DFT results

According to r2SCAN+rVV10, a ferroelectric Pca2_1 Hf0.5Zr0.5O2(001) film sandwiched between Mo(110) electrodes under short-circuit conditions (8 cation planes thick, ordered alloy, bcc Mo strained to fit the film, single domain, polarization counted from cubic fluorite, with Ge in place of all the outermost cations at its top interface, polarized away from the top interface, at the interface that the polarization points away from) (remark: not checked against measurements; an interface reacted; the film became distorted at an interface; the film reconstructed here) has a film–electrode spacing, measured from the outermost cations to the first electrode plane of 2.52 Å, a buckling of the first electrode layer of 0.46 Å, an area-normalized Bader charge of the adjacent half-electrode of 7.03 e/nm², a ⟨q_Bader⟩ of the film's outermost O atoms of -1.05 e and a Δz_max of the film's O beyond its outermost cations of 1.35 Å.

According to RPBE//r2SCAN+rVV10, the etch step CF3I(g) → CF3 (on 1 O and 1 Zr) + I (on 2 Zr), with the surface's O-Zr formed (CF3I breaking its C-I bond) on clean monoclinic ZrO2(001) surface (1.07 nm² cell) (remark: not checked against measurements; the surface is metastable, as it has a lower form) has a forward activation barrier starting from the adsorbed reactant of 1.89 eV, a saddle-point energy relative to the separated reactants of 2.10 eV, an activation energy of the reverse reaction of 3.05 eV and a max_(i<j) (E_j − E_i) along the reaction path of 2.10 eV.